Computed values

Calculations on Au4Ca3Mg4 [No. 71] with r²SCAN yield an ε2^inter(3 eV) of 5.2 and an ε2^inter(5 eV) of 4.1.
With r²SCAN, we obtain for CaMg2 [No. 227] an ε2^inter(0.5 eV) of 63, an ε2^inter(0.75 eV) of 53, an ε2^inter(1 eV) of 41, an ε2^inter(1.25 eV) of 23, an ε2^inter(1.5 eV) of 11 and an ε2^inter(2 eV) of 4.0.
With r²SCAN, we obtain for Co3Ge4MnY2 [No. 115] a worst-axis resistivity scaling figure of merit ρ0 × λ of 86.3 ×10⁻¹⁶ Ω m².
Calculations on Ga8Pt6Zn [No. 148] with r²SCAN yield a computed band-gap energy of 0.00 eV.
Calculations on Cu2Mg2P4Sr3 [No. 164] with r²SCAN yield an energy above hull (E_hull) of 11 meV atom⁻¹, a cohesive energy of 3.78 eV/atom and a theoretical density of 3.90 g/cm³.
Calculations on Cu4Ga3La2Pd [No. 115] with r²SCAN yield a mean atoms-in-molecules (AIM) basin volume for La of 21.9 Å^3, a mean atoms-in-molecules (AIM) basin volume for Pd of 20.4 Å^3, a mean atoms-in-molecules (AIM) basin volume for Cu of 16.2 Å^3 and a mean atoms-in-molecules (AIM) basin volume for Ga of 18.0 Å^3.
Calculations on Dy2S3 [No. 62] with r²SCAN yield a shear modulus μ of 41.6 GPa, a Young's modulus E of 108 GPa, a Poisson's ratio ν of 0.29, a theoretical density of 6.52 g/cm³, an incompressibility K of 86.6 GPa and an A^U of 0.34. Experimentally, it has a density of 6.5 g/cm³ (type A).
Calculations on Fr2NaAsF6 [Fm-3m] with r²SCAN yield an enthalpy of formation of -2.64 eV/atom.
With r²SCAN, we obtain for Ce2Rh3Sn5 [No. 36] a cerium 5d density of states at the Fermi energy per eV per cerium atom of 0.48, a cerium 4f density of states at the Fermi energy per eV per cerium atom of 2.28, a rhodium 4d density of states at the Fermi energy per eV per rhodium atom of 0.34, a tin 5s density of states at the Fermi energy per eV per tin atom of 0.048 and a tin 5p density of states at the Fermi energy per eV per tin atom of 0.33.
Calculations on Al2Cl8Yb [No. 142] with r2SCAN+rVV10 yield a first-order pressure coefficient of the electronic gap of 50.0 meV/GPa, a computed band gap volume deformation potential of -0.80 eV, a computed direct band gap deformation potential ∂Eg,dir/∂ln V of -0.80 eV and an incompressibility K of 15.9 GPa.
With r²SCAN, we obtain for Si2TaZr3 [No. 42] a plasma energy of 3.09 eV, an rms electron group velocity at EF of 3.92 ×10⁵ m/s, a product of resistivity and mean free path of 22.6 ×10⁻¹⁶ Ω m², a min. plasma freq. of 1.91 eV, a largest principal plasma frequency of 4.53 eV and a resistivity–mean free path product along the best axis of 11.9 ×10⁻¹⁶ Ω m².
With r²SCAN, we obtain for SrCaAuZn [Amm2] a worst-axis resistivity scaling figure of merit ρ0 × λ of 29.7 ×10⁻¹⁶ Ω m².
With r²SCAN, we obtain for LaCu2P2 [I4/mmm] an enthalpy of formation of -0.83 eV/atom.
With r²SCAN, we obtain for CuPt3Y2 [No. 194] an Y 4d PDOS per atom integrated over occupied states of 2.1, an EF-referenced center of mass of the occupied Y 4d partial DOS of -3.04 eV, a Pt 5d PDOS per atom integrated over occupied states of 9.0, an EF-referenced center of mass of the occupied Pt 5d partial DOS of -3.72 eV, a Cu 3d PDOS per atom integrated over occupied states of 9.7 and an EF-referenced center of mass of the occupied Cu 3d partial DOS of -2.88 eV.
Calculations on AlZr3N2 [P63/mmc] with r²SCAN yield a hyperbolic spectral bandwidth Δ(ħω) of 0.00 eV and a mean imaginary part of the interband dielectric function from 800 to 2500 nm of 32.
With r2SCAN+U, we obtain for AlAtNiO6 [No. 102] an average electron effective mass of 0.33 m_0.
Calculations on C16H36I8N4O4Pb3 [No. 2] with r2SCAN+rVV10 yield a computed direct band gap of 3.50 eV and a computed E_gap with SO coupling of 2.73 eV.
With HSE, we obtain for NdCu6O8Cl [Fm-3m] (remark: 4f levels left out) a computed band-gap energy of 0.00 eV.
With r²SCAN, we obtain for IrPdTa [No. 63] a computed E_gap with SO coupling of 0.00 eV.
Calculations on fluorite-type H2Pr with r²SCAN yield an unscreened plasma energy of the conduction electrons of 4.25 eV, a lowest plasmon energy of 1.48 eV, a threshold photon energy ħω_ib for interband absorption of 1.80 eV, an energy width of the transparent range above the plasmon of 0.33 eV, an absorptance averaged over the solar spectrum in the opaque limit of 56 % and a VLT (10 nm film) of 58 %.
Calculations on AlCr3Mn2Se8 [No. 166] with r²SCAN yield an enthalpy of formation of -0.92 eV/atom.
Calculations on AcCaCl6Rb [No. 163] with r2SCAN+rVV10 yield a Vzz(Rb) of 1.15 ×10²¹ V/m², an EFG asymmetry parameter η at the Rb site of 0.00, a Rb quadrupolar coupling constant CQ (absolute value) of 3.72 MHz, a highest nuclear quadrupole resonance frequency of rubidium of 1.86 MHz, a Vzz(Ca) of 0.21 ×10²¹ V/m² and an EFG asymmetry parameter η at the Ca site of 0.00.
With r²SCAN, we obtain for Al12Ni6Sr [No. 166] a mean Bader charge on strontium atoms of 1.35 e, a mean Bader charge on nickel atoms of -3.07 e and a mean Bader charge on aluminum atoms of 1.42 e.
Calculations on Ag6F12Zr [No. 148] with r²SCAN yield a silver 4d density of states at the Fermi energy per eV per silver atom of 1.01, a zirconium 4d density of states at the Fermi energy per eV per zirconium atom of 0.031 and a fluorine 2p density of states at the Fermi energy per eV per fluorine atom of 0.20.